Calculated properties

1. tetragonal CoPtPdSi3 (P4mm), at a pressure of 20 GPa: DFT (r2SCAN) change in volume -7.930 %
2. tetragonal CuInSn (P4mm), at a pressure of 2 GPa: DFT (PBEsol) change in volume -2.817 %
3. tetragonal FePt3Ni12 (P4/mmm), at a pressure of 4 GPa: DFT (r2SCAN) change in volume -1.709 %
4. rhombohedral Co4NiCu3 (R-3m), at a pressure of 5 GPa: DFT (PBEsol) change in volume -2.299 %
5. La2PdAs2 (P63/mmc), at 0.5 GPa: DFT (r2SCAN) change in volume -0.579 %
6. tetragonal ordered Ga0.8Al0.2P (I-4m2), at a pressure of 3 GPa: DFT (r2SCAN) change in volume -3.117 %
7. nitronium nitrate (N2O5) (P6_3/mmc), at a pressure of 2 GPa: HSE06+D3 change in volume -7.509 %
8. tetragonal C2HgN2 (I-42d), at a pressure of 4 GPa: HSE06+D3 change in volume -18.06 %